Calculated properties

r²SCAN predicts that Sr2GaIrO6 [C2/m] has a cell volume per atom of 11.9 A^3/atom.
r²SCAN predicts that Sr2RhHfO6 [P2_1/c] has a highest magnetic moment on any atom of 0.50 μB, a magnetisation μ0M of 0.09 T and a magnetic energy difference ΔE = E_other − EFM (lowest-energy other order) of 23 meV per magnetic atom.
r²SCAN gives Ti2VPd [P4/mmm] an rms electron velocity at the Fermi level of 2.44 10⁵ m/s, a Drude plasma frequency for E ∥ a of 3.18 eV, a plasma frequency for light polarized along b of 3.18 eV and a c-axis plasma energy ħω_p of 2.35 eV.
r²SCAN predicts that the (01-13) facet of Sc3Sb2Se [P-3m1] has a specific surface energy of 0.65 J/m².